First-principles data

C22H24O8 (P-1) | r²SCAN+rVV10 | theoretical least direct gap: 3.27 eV
8-MnP4 (C2/c) | DFT-HSE06 | theoretical least direct gap: 1.65 eV | theoretical band gap with spin-orbit coupling: 1.65 eV; vs lab value: band gap 0.28 eV (monoclinic 8-layer (8L), single crystal, thermal gap, twice the resistivity activation energy, resistivity vs temperature)
C5H16CrN2O4 (P-1) | DFT-HSE06 | theoretical least direct gap: 4.73 eV | theoretical band gap with spin-orbit coupling: 4.68 eV
RbPbSbO4 (P21/m) | DFT-HSE06 | theoretical least direct gap: 4.25 eV | theoretical band gap with spin-orbit coupling: 4.12 eV | theoretical least direct gap with spin-orbit coupling: 4.15 eV